Computed values

Calculations on the (0001) facet of Ga₃Cu₃Rh (space group P6₃/m) (4.1 Å thick layer) with DFT (PBEsol) yield a surface energy of 1.27 J/m2.